First-principles data

hydroxylated (-111) face of monoclinic-phase HfO2 bearing 2.3 terminal and 2.3 bridging OH groups per square nanometer, Ti atom (in C6H14O2Ti; bonded to 2 O, and to 3 O of the surface) of the adsorbed product of the step O-H* + O-Ti(OiPr)3* → (O)2Ti(OiPr)2* + iPrOH (earlier: Ti(OiPr)4 binds at O-H and loses OiPr as iPrOH), adsorbed at an areal density of 0.76/nm²; r2SCAN on r2SCAN+rVV10 geometries (remark: the product may have lower forms); initial-state Bader charge of Ti (no core hole) 2.21 e; final-state Bader charge of Ti, including the core-hole charge 2.00 e; ΔN_Bader of the adsorbate (core-hole state minus ground state, overestimates charge transfer) 0.71
bare monoclinic ZrO2(-111), surface O atom (bonded to 3 Zr, and to Si of the adsorbate; 0.1 Å below the adsorbate-free surface's top heavy atom) beside intact adsorbed SiH2I2, coverage 0.75 per nm²; HSE06 ΔSCF on r2SCAN+rVV10 geometries (remark: its lab check passed, but had no case like this; partly dissociated, with a bond stretched by over 18%; at best metastable, as a reacted form is lower); O 1s binding energy (referenced to the vacuum level of the adsorbate-free surface, calibrated to one measured line) 536.54 eV; XPS chemical shift of O 1s from the substrate component 1.36 eV